First-principles data

With bond-order (force field), we obtain for Cd4SeTe3 [Pm] (-1% biaxial strain in the (001) plane) a lowest optical phonon frequency at Γ (imaginary shown as negative) of 48.38 1/cm.

With HSE06, we obtain for CrB-type vanadium monoboride [Cmcm] (uniaxial strain ε = -1.6% along [010]) a lowest optical phonon frequency at Γ (imaginary shown as negative) of 260.8 1/cm.

With PET-OMAD-S (machine-learned potential), we obtain for InZnTi₄O₂ [P6̄m2] a lowest optical phonon frequency at Γ (imaginary shown as negative) of 77.66 1/cm.

With PBEsol, we obtain for Ni₂In₃ [Immm] a lowest optical phonon frequency at Γ (imaginary shown as negative) of 19.97 1/cm.